First-principles data

## rock-salt AlAs (space group Fm-3m)
PBEsol+D3(BJ) results
density of states within about 0.2 eV of the Fermi level: 0.372 states/eV per atom
mean Fermi velocity: 7.596 10⁵ m/s
energy relative to the zinc blende structure: 124.4 meV/atom